First-principles data

[GGA-PBEsol] SrPd2AsP in I4mm: volume = 18.3 Å³ per atom
[DFT-LDA] CdI2-type HfSe2, +1.5% biaxial strain in the (0001) plane: volume = 23.9 Å³ per atom
[rev-vdW-DF2] Al8Te2Se3S3 in Cm: volume = 25.4 Å³ per atom
[PBE+D3(BJ)] Bi7AsSe4 in P3m1: volume = 29.1 Å³ per atom